Formula; System; Functional; Remark; Result
non-crystalline Si3N4 with 4.3 surface NH2 and 4.3 surface NH per square nanometer; "reaction MoOF4 → MoOF3* + F* at a full inhibitor layer of acetic acid (bound by AcOH + NH2* → C2H3O2* + NH3; 4.3 per nm²), less one molecule per cell,, simulation cell cross-section 1.16 nm²"; r2SCAN+rVV10; "not checked against measurements; from a constrained structure, not a true saddle; its edge-sharing tetrahedra may be unusually reactive; one patch of a glass that a learned potential made; the slab has a lower form; the true top may be higher"; "transition-state energy (relative to the separated reactants) -0.32 eV; activation barrier (from the adsorbed state) 0.94 eV; shift of the transition-state energy by the inhibitor (inhibited less uninhibited surface, each at its best site) 0.14 eV"
amorphous SiO2 with 4.1 OH per nm²; "reaction [C4H10O3P]* + Ru(chd)(CO)3 → [C4H10O3P]Ru(chd)(CO)2* + CO (Ru(chd)(CO)3 = tricarbonyl(1,3-cyclohexadiene)ruthenium) at a full inhibitor layer of butylphosphonic acid (bound by BuPO3H2 + OH* → PC4H10O3* + H2O; 3.4 per nm²), 1.45 nm² cell"; HSE06-D3(BJ)//r2SCAN+rVV10; "not checked against measurements; from a constrained structure, not a true saddle; one patch of a glass that a learned potential made; the slab has a lower form"; "transition-state energy (relative to the separated reactants) 1.10 eV; activation barrier (from the adsorbed state) 1.86 eV"